Computed values

PBEsol run on NaLi3V4O12 in C2 finished: mean nearest-neighbour (NN) distance of sodium for a coordination number of 6 = 2.390 Å, mean nearest-neighbour (NN) distance of lithium for a coordination number of 6 = 2.318 Å
PBEsol run on AlNaSi2O6 jadeite finished: mean nearest-neighbour (NN) distance of sodium for a coordination number of 6 = 2.388 Å